Formula & Space group & Case & Theory & Remark & Defect formation energy [eV] \\
\hline
SnGeSSe3 & P3m1 & neutral Ge-on-Sn antisite (next to 3 S and 3 Se), 36-atom cell, from the pure elements & MS-PBEl & doubtful: it includes the strain energy of another functional's geometry & 0.56 \\
zirconium platinum antimonide Zr3Pt4Sb4 & I-42m, no. 121 & neutral missing Pt atom (VPt), 33-atom cell, chemical potentials of the pure elements & HSE06 & doubtful: it includes the strain energy of another functional's geometry & 2.85 \\
Ag4GaSn intermetallic & C2/m, no. 12 & neutral missing Ag atom (VAg) (next to 7 Ag, 1 Ga and 4 Sn), 24-atom cell, chemical potentials of the pure elements & PBEsol & - & 0.35 \\
yttrium scandium indium nitride YSc2In3N6 & Cm, no. 8 & neutral missing Sc atom (VSc) (site 1 of 2), 24-atom cell, chemical potentials of the pure elements & SevenNet-0 (machine-learned potential) & - & 6.95 \\